CaZn2AsP (P3m1); DFT-r2SCAN; E_f: -0.82 eV atom⁻¹
Hg2SbF7 (C2/m); DFT-HSE06; calculated energy gap: 2.53 eV
AgCdAl8 (P-3m1); DFT-r2SCAN; E_f: 0.02 eV atom⁻¹
NiIrZn₂ (Fm3̄m), compare: structure; DFT (LDA); V_LDA: 12.19 A^3/atom; LDA-calculated formation enthalpy ΔH_f at 0 K: -0.224 eV atom⁻¹
YBiAl2O6 (R3); DFT-HSE06; static dielectric constant ε_0: 39.6
NbFe₂B₄ (Immm); DFT-r2SCAN; volumetric mass density: 6.77 g/cc; decomposition energy (negative if stable): 25 meV/atom; cohesive energy per atom: 6.24 eV atom⁻¹; density of states at the Fermi level: 0.32 per eV per atom
NaCuS (P6₃/mmc); r2SCAN+rVV10; net spin moment: 0.00 μB/atom
NbBe2 (Fd-3m); DFT-r2SCAN; atomic volume: 11.6 A^3/atom
zinc fluoroberyllate (ZnBeF₄) (Cmcm); DFT-r2SCAN; dimensionless Fröhlich parameter α (electrons): 3.86; large-polaron binding energy E_p (electrons): 228.8 meV; Fröhlich hole–LO-phonon coupling constant α: 8.44; average LO phonon energy: 56 meV; optical dielectric constant entering the Fröhlich polaron model: 2.11; ε_static (polaron model input): 6.2
antimony sulfide bromide (SbSBr) (Pnma); DFT-r2SCAN; electron effective mass m*: 0.48 m0
NbV2O6(PO4) (P4/n); DFT-r2SCAN; ε_∞ (r2SCAN): 4.86
BaPbP₂S₆ (Pc); DFT-r2SCAN; net spin moment: 0.00 μB/atom
VMoP₂ (P6̄m2); DFT-r2SCAN; electron-phonon resistivity at 300 K: 17.9 μΩ cm
IrSn2 (I4/mmm); DFT-r2SCAN; calculated energy gap: 0.00 eV; vs experimental value: IrSn2 (Fm-3m): band gap 0 eV (a metal, no gap)
MgNiB (Pnma); DFT-r2SCAN; net spin moment: 0.00 μB/atom
Ti₂Ga (P6₃/mmc); DFT-r2SCAN; transport spin polarization (negative if minority spins dominate): -16 %
ordered Zr₀.₇₅Ti₀.₂₅O₂ (I4̄2m); DFT-r2SCAN; volumetric mass density: 5.61 g/cc; decomposition energy (negative if stable): 22 meV/atom; cohesive energy per atom: 7.32 eV atom⁻¹
NaSnN (P63mc); DFT-r2SCAN; calculated Kane energy E_P of the lowest direct interband transition: 2.66 eV; calculated offset of the absorption edge above E_g: 0.51 eV
AsSeI (P2₁/c); r2SCAN+rVV10; hole effective mass in the heaviest direction: 8.091 m0; VB1–VB2 splitting at the VBM: 0.69 eV; limited electron density-of-states effective mass: 0.90 m0
BaRh₃B₂ (P6/mmm); DFT-PBE; volumetric mass density: 9.08 g/cc; decomposition energy (negative if stable): 11 meV/atom; cohesive energy per atom: 5.69 eV atom⁻¹; density of states at the Fermi level: 0.30 per eV per atom
Li₂PtP (P3m1); DFT-r2SCAN; volumetric mass density: 6.82 g/cc; decomposition energy (negative if stable): -25 meV/atom; density of states at the Fermi level: 0.30 per eV per atom
BaGaO(BO₃) (P6̄); DFT-r2SCAN; shear modulus: 41 GPa; Young's modulus (Y): 110 GPa
hexagonal YPdAl (P6̄2m); DFT-r2SCAN; atomic volume: 19.9 A^3/atom
BaGaGe (P6̄m2); DFT-r2SCAN; E_f: -0.64 eV atom⁻¹